First-principles data

- Si-I, Zr_i, charge +1, spin 3/2, about Td symmetry, nucleus: Si with 4 Si at 2.35 to 2.36 Å, 6.1 Å from the atom with the most spin, mean of 24 alike: HSE06 (remark: the isotropic part lacks core polarization) principal ²⁹Si hyperfine value (smallest in size) -2.17 MHz, principal ²⁹Si hyperfine value (middle in size) -2.32 MHz, principal ²⁹Si hyperfine value (largest in size) -3.06 MHz